HISS gives Rh incorporated on the Hf sublattice in monoclinic hafnium(IV) oxide in #14 (total magnetic moment 1 μB for q = 0 and 0 μB for q = -1) (remark: such values missed their lab check) a lattice relaxation energy in charge state 0, starting from the relaxed structure of charge state -1 of 0.86 eV, a S_HR in charge state 0, from the geometry of charge state -1 of 15, an effective phonon energy ħΩ in charge state 0, along the 0/-1 configuration coordinate of 49 meV, a lattice relaxation energy in charge state -1, starting from the relaxed structure of charge state 0 of 0.89 eV, a S_HR in charge state -1, from the geometry of charge state 0 of 16 and an effective phonon energy ħΩ in charge state -1, along the 0/-1 configuration coordinate of 50 meV.